PET-OMat-S (machine-learned potential) predicts that GeSi5N8 [F-43m] (-0.8% uniaxial strain along [111]) has an energy relative to the unstrained cell of 1.181 meV/atom and a uniaxial stress, positive in tension of -5.394 GPa.
LDA (VWN) gives tetragonal PtV2Si2 [P4/mbm] a density of states within about 0.2 eV of the Fermi level of 0.828 states/eV per atom.
PBEsol predicts that orthorhombic SnO2 [Pbca] (biaxial ε∥ = +0.5%, (001) plane) has an energy relative to the unstrained cell of 0.635 meV/atom and a mean in-plane stress, positive in tension of 1.817 GPa.
PBEsol gives Mg4GeSe5 [I4/m] a hole mass (harmonic mean over directions) of 0.217 m_e, a shear modulus (Hill average) of 41.95 GPa, a Young's modulus (Hill average) of 103.6 GPa, a highest zone-centre vibration of the computed cell of 235.6 cm⁻¹, a Poisson's ratio (Hill average) of 0.234 and a longitudinal speed of sound in a polycrystal of 5.157 km/s.
SOGGA11 gives tetragonal AlInN2 [P-4m2] (uniaxially strained by +2% along [100]) (remark: without LO-TO splitting) a highest zone-center phonon frequency of 619 cm⁻¹.
HISS+SOC predicts that tetragonal Sc2HfInC [P4/mmm] (uniaxial ε_[110] = +1.5%, ε⊥ = 0) has a calculated band gap of 0.00 eV.
PBEsol gives Ru7Co [Fm-3m] a formation energy of 0.14 eV per atom.
DD-RSH-CAM predicts that trigonal Gd2CN2O2 [P-3m1] has a calculated band gap of 5.83 eV.